Simulation summary

Crystal; Space group; Theory; Permittivity at 633 nm (ε1); Permittivity at 633 nm (ε2)
Zn5Bi; P6/mmm; r2SCAN meta-GGA; -34; 35
SrCa2Pd2; P4/mbm; r2SCAN meta-GGA; -6.3; 10
LaRhPd; Imma; r2SCAN meta-GGA; -3.4; 25
Sr2ZnGeSi2; P63/mmc; r2SCAN meta-GGA; 6.0; 12
V12MoRu3; P4/mmm; r2SCAN meta-GGA; -1.8; 35
W2RuB2; P4/mnc; r2SCAN meta-GGA; -6.4; 39
Sr3Ag2Sn4; C2/m; r2SCAN meta-GGA; 9.1; 12
TiTaMnFe; P4mm; r2SCAN meta-GGA; 19; 31
Sr2Ga3Al5; P-4m2; r2SCAN meta-GGA; 7.4; 33
Zr3Cu4Zn4; C2/m; r2SCAN meta-GGA; -2.7; 17
Y6InP2Se3; C2/m; r2SCAN meta-GGA; 1.5; 6.7
Lu2PtSi; Amm2; r2SCAN meta-GGA; 2.0; 20